crystal; space group; case; functional; maximum PF/τ at 300 K [×10¹⁰ W/(m K² s)]; maximum PF/τ at 600 K [×10¹⁰ W/(m K² s)]; maximum PF/τ at 900 K [×10¹⁰ W/(m K² s)]
Bi2O3; P-421c; electrons; r2SCAN + SOC; 2.5; 6.7; 12